Calculated properties

[DFT (r2SCAN)] Al₃Ir (P6₃/mmc), Na₃As-type, uniaxial tension along [10-10], other stress components relaxed: shortest Ir-Al distance (among the unstrained crystal's neighbours, at the highest stress) = 2.54 Å, longest Ir-Al distance (among the unstrained crystal's neighbours, at the highest stress) = 3.41 Å, shortest Al-Al distance (among the unstrained crystal's neighbours, at the highest stress) = 2.7 Å, longest Al-Al distance (among the unstrained crystal's neighbours, at the highest stress) = 2.96 Å